Calculated properties

Crystal & Space group & System & Method & Remark & Result \\
\hline
Hf3VO8 & C2/m & neutral O vacancy (site 3 of 3), 36-atom cell & PBE0 & doubtful & computed widest gap near the Fermi level 2.584 eV \\
tetragonal Sc5ZrIn4 & P4/mmm & V_Sc^× (site 2 of 3), 40-atom cell & r2SCAN & - & density of states within about 0.4 eV of the Fermi level 0.784 states/eV per atom \\
LaPtInGa2 & P4/nmm & - & r2SCAN & - & lattice constant a 4.438 Å; lattice constant c 10.94 Å \\
Cu7Zn2 & - & (10-10)-oriented slab, about 12 Å thick, with Au for the outermost Cu & r2SCAN & - & density of states within about 0.2 eV of the Fermi level 0.339 states/eV per atom \\
trigonal Ba5Nb4O15 & P-3m1 & Na_Ba (site 3 of 3), 1 in 5 & HSE06 & doubtful: it includes the strain energy of another functional's geometry & substitution energy 5.9 eV \\
hexagonal MgCuP (10-10) surface & P63mc & 13.7 Å film & LDA & doubtful: it includes the strain energy of another functional's geometry & surface energy 1.5 J/m² \\
orthorhombic AgC4N3 & Ima2 & - & optB88-vdW & - & computed widest gap near the Fermi level 3.362 eV; computed gap between filled and empty levels 3.362 eV \\
In3Se4 & R-3m & - & BEEF-vdW & - & density of states within about 0.4 eV of the Fermi level 0.208 states/eV per atom \\
HgTlCl & P4/nmm & (100) surface, 10.9 Å film & HSE12 & - & electron affinity 3.6 eV \\
Ti2RuNi2Al5 & P4/mmm & (101) surface, 5.7 Å film & r2SCAN & - & work function 3.9 eV \\
tetragonal Sc2Ti2Sn2N & I4/mmm & - & TASK & - & density of states within about 0.2 eV of the Fermi level 0.701 states/eV per atom \\
Ba2AuN & R-3m & (11-20) surface, 6.0 Å film & WC & doubtful: it includes the strain energy of another functional's geometry & surface energy 0.8 J/m² \\